According to r2SCAN meta-GGA, GdYO2Te (I4mm) has a Néel transition temperature of 4.1 K, a TMF of 10 K, a Curie–Weiss θ of -9.4 K, a magnon band width of 0.81 meV and a spin-wave velocity vsw (maximum) of 0.30 km s⁻¹.
According to r2SCAN+rVV10, Al2SnBr8 (C2/m) has an average Bader volume of Al of 5.3 Å3, an average Bader volume of Sn of 24.3 Å3 and an average Bader volume of Br of 41.0 Å3.
According to r2SCAN meta-GGA, YNi4Ge (Cmmm) has an yttrium electric field gradient (Vzz) of 8.43 ×10²¹ V/m², a quadrupole asymmetry parameter for yttrium of 0.46, a germanium electric field gradient (Vzz) of 5.68 ×10²¹ V/m², a quadrupole asymmetry parameter for germanium of 0.36, a modulus of the germanium nuclear quadrupole coupling e²Qq/h of 26.9 MHz and a highest zero-field quadrupole resonance frequency of the Ge nuclei of 4.44 MHz.
At the r2SCAN+rVV10 level, C7H4O2SZn (C2/c) shows a nearest-neighbour H–C distance of 1.08 Å, a nearest-neighbour C–O distance of 1.26 Å, a distance between nearest carbon atoms of 1.38 Å, a nearest-neighbour C–S distance of 1.78 Å and a nearest-neighbour Zn–O distance of 1.98 Å.
At the r2SCAN+rVV10 level, C7H6MnN4O2 (P21/c) shows a hole effective mass mh* at 6° from the (100) normal of 1.4 m₀, a hole effective mass mh* at 6° from [001] of 8.4 m₀ and a mh* (∥ b) of 25 m₀.
At the r2SCAN+rVV10 level, Bi2CdF12 (P-1) shows a bismuth electric field gradient (Vzz) of 11.6 ×10²¹ V/m², a quadrupole asymmetry parameter for bismuth of 0.24, a modulus of the bismuth nuclear quadrupole coupling e²Qq/h of 118 MHz, a highest zero-field quadrupole resonance frequency of the Bi nuclei of 19.6 MHz, a cadmium electric field gradient (Vzz) of 2.88 ×10²¹ V/m² and a quadrupole asymmetry parameter for cadmium of 0.45.
At the r2SCAN meta-GGA level, LaIrGe2 (Immm) shows a 400–700 nm absorption cross section per volume of a sphere in water in the small-particle limit of 12 μm²/μm³ and a 700–1350 nm absorption cross section per volume of a sphere in water in the small-particle limit of 6.7 μm²/μm³.
According to r2SCAN+rVV10, KHgTlSe (F-43m) has an energy spacing of the two uppermost valence bands of 0.74 eV.